Calculated properties

## PbRaSr₂Te₄ (Cmmm), temperature: 600, doping: 21
r2SCAN's bands with HSE06's correction to the gap (with spin-orbit coupling) results
calculated signed energy gap E_g including SOC (negative for overlapping bands): 2.24 eV

## HfMoSSeTe₂ (P-3m1), temperature: 300, doping: 20
r2SCAN results
calculated signed energy gap E_g including SOC (negative for overlapping bands): -0.04 eV

## Al₂GeN₄Zn (I-4), temperature: 600, doping: 21
r2SCAN's bands with HSE06's correction to the gap (with spin-orbit coupling) results
calculated signed energy gap E_g including SOC (negative for overlapping bands): 4.11 eV